First-principles data

| crystal | case | theory | remark | internal C-H bond length of the adsorbate [Å] | internal C-Si bond length of the adsorbate [Å] | r_max(Si–H), adsorbate-internal bonds [Å] |
|---|---|---|---|---|---|---|
| SiH₃CH₃ on the Si-terminated CoSi₂(111) surface with a precoverage of 4.0 Cp per nm² | lateral cell area: 1.49 nm² | rev-vdW-DF2 | the layer has a lower arrangement that the search missed | 1.10 | 1.88 | 1.50 |